Simulation summary

Calculations on a Ga atom (bonded to 5 O at 1.87 to 2.06 Å) in reduced-density amorphous InGaZnO4 (ρ = 5.53 g cm⁻³) (defect-free, quenched sample 1) with r2SCAN with semicore states (remark: such values missed their lab check; a learned potential made the glass; the sign means little, as η is near 1) yield a ⁷¹Ga quadrupolar coupling constant C_Q of 18.3 MHz.